Computed values

r2SCAN+rVV10 predicts that C8H20N2O2Sn in Aea2, orthorhombic has an occupation n_2p per N atom of 3.2, a band center ε_2p − E_VBM of occupied N states of -5.17 eV, an occupation n_1s per H atom of 0.7, a band center ε_1s − E_VBM of occupied H states of -5.93 eV, an occupation n_5s per Sn atom of 1.6 and a band center ε_5s − E_VBM of occupied Sn states of -3.96 eV.
r2SCAN+rVV10 predicts that Br6HgPbTl2 in R3, rhombohedral has an occupation n_6s per Tl atom of 2.0, a band center ε_6s − E_VBM of occupied Tl states of -3.62 eV, an occupation n_6p per Tl atom of 0.8, an occupation n_6s per Pb atom of 2.0, a band center ε_6s − E_VBM of occupied Pb states of -6.64 eV and an occupation n_6p per Pb atom of 1.4.